DFT results

formula	space group	case	functional	lowest optical phonon at the zone centre (negative if imaginary) [cm⁻¹]
tetragonal Nb$_{4}$Mo	I4/m	(001) plane strained biaxially by +1%	PBEsol	165.9
monoclinic Cd$_{3}$In$_{3}$P$_{3}$Se$_{2}$S	Cm	at 1.5 GPa	r²SCAN	42.13